DFT-PBEsol run on ordered Sc0.8In0.2N (C2/m, monoclinic), (110) slab, t_film = 12.1 Å finished: EA = 3.04 eV